Computed values

compound & symmetry & system & theory & remark & net moment [μB/atom] \\
\hline
orthorhombic MnFe$_{3}$Co(1 0 0) & Imm2 & 4.8 Å film & PBEsol & doubtful: the cells may differ in a second way, such as a distortion that only some of them made, so their differences needn't come from the stated change & 1.7 \\
tetragonal Pt$_{4}$Ni$_{3}$Sn & I4/mmm & - & PBEsol & - & 0.2 \\
monoclinic TiV$_{2}$NbO$_{8}$ & Pm & - & optB88-vdW & - & 0.2 \\
tetragonal VIr$_{2}$(0 0 1) & I4$_{1}$/amd & 11.5 Å film & r2SCAN+D3(BJ)-ATM & - & 0.2 \\
rhombohedral vanadium ditelluride & R3m & - & rev-vdW-DF2 & - & 0.3 \\
rhombohedral BaVF$_{6}$(11-20) & R-3m & 7.4 Å film & HISS & - & 0.1 \\
rhombohedral Mn$_{2}$ZnC(11-20) & R-3m & 8.4 Å film & HSE06 & - & 1.5 \\
NiAu & P4/nmm & (100) surface, 11.3 Å film & PBEsol & - & 0.3 \\
tetragonal Sr$_{2}$CuCrO$_{3}$S & P4/nmm & - & EV93 & - & 0.4 \\
tetragonal NdCuGa$_{3}$ & I4mm & - & HSE06 & - & 0.6 \\
rhombohedral MnNiSTe & R3m & 2D slab, 1 layer & LDA & - & 0.8 \\
VMnCoSi & F-43m & (110) surface, 7.9 Å film & vdW-DF & - & 0.0 \\
Ta5VCo10 & Immm & - & r²SCAN & doubtful: it relaxed to a cell whose proportions differ from the given one's by over 8% & 0.6 \\
monoclinic Y$_{2}$CrMoCSi$_{2}$(0 1 0) & Cm & 5.6 Å film & HSE06 & doubtful: the run may have ended in a false, metastable or unconverged electronic or spin state & 0.4 \\
PtNi8 & I4/mmm & (110) surface, 10.6 Å film & HSE06 & doubtful: the cells may be in different spin or electronic states, so their differences needn't come from the stated change & 0.8 \\
monoclinic Hf$_{2}$VS$_{4}$Te$_{2}$ & C2/m & 2D slab, 1 layer & PBEsol+SOC & - & 0.2 \\
trigonal PdFeTe$_{2}$(11-20) & P-3m1 & 8.0 Å film & r2SCAN+rVV10 & - & 0.9 \\
Mn2NiO8 & P-3 & - & LDA+U & - & 0.2 \\
fcc cobalt(1 1 1) & - & 6.0 Å film & r²SCAN & - & 1.9 \\
monoclinic CoCu$_{3}$(0 1 0) & C2/m & 3.7 Å film & HSE06 & - & 0.5 \\
hexagonal Co$_{5}$Ni(10-10) & P-62m & 14.8 Å film & r2SCAN+rVV10 & - & 1.7 \\
monoclinic Co$_{2}$Pt$_{2}$NiAl(0 1 0) & C2/m & 3.7 Å film & HSE06 & doubtful: the cells may be in different spin or electronic states, so their differences needn't come from the stated change & 0.9 \\
trigonal Cs$_{2}$LiCrBr$_{6}$(10-10) & P-3m1 & 12.9 Å film & r²SCAN & - & 0.3 \\
trigonal KMnSbI$_{6}$ & P312 & - & LDA & - & 0.6 \\